DFT results

According to r2SCAN+rVV10, K3LiU2Te6 in C2/m, no. 12 has a net magnetization of 0.11 T and a Fermi-level spin polarization of 100 %.
According to r2SCAN+rVV10, La4RhTe3 in P2/c, no. 13 has a net magnetization of 0.042 T and a Fermi-level spin polarization of -39 %.
At the r2SCAN+U level, CsRbUCl6 in P-31c, no. 163 shows a net magnetization of 0.068 T.
At the r2SCAN+U level, LiCeSnCl6 in P-31c, no. 163 shows a net magnetization of 0.047 T.